Computed values

| compound | space group | functional | lowest direct band-to-band transition energy minus band gap in DD-r2SCANH [eV] |
|---|---|---|---|
| RbHTe | #160 | DD-r2SCANH with spin-orbit coupling | 0.00 |
| Cs2PbI2Cl2 | I4/mmm | DD-r2SCANH with spin-orbit coupling | 0.00 |
| Ra2Pb(BO3)2 | C2/m | DD-r2SCANH with spin-orbit coupling | 0.31 |
| SnSe2 | P42/nmc | DD-r2SCANH with spin-orbit coupling | 0.00 |